Calculated properties

| crystal | system | theory | remark | mean ICOHP of the intact back bonds to P before the modification (lifted surface In bonded to 4 I of the added atoms) [eV] | mean ICOHP of the intact back bonds to P after the modification (lifted surface In bonded to 4 I of the added atoms) [eV] |
|---|---|---|---|---|---|
| I/InP(110) with 10.9 I atoms nm⁻² adsorbed on the originally clean surface | cell area 1.47 nm² | r2SCAN+rVV10 | a rebuilt layer, which a real surface needn't reach; from a provisional projection | -5.07 | -3.50 |